Simulation summary

| formula | space group | functional | plasma frequency [eV] | rms Fermi velocity [×10⁵ m/s] | resistivity times mean free path [×10⁻¹⁶ Ω m²] |
|---|---|---|---|---|---|
| VMnFeRu | F-43m | DFT-r2SCAN | 2.49 | 1.77 | 16.1 |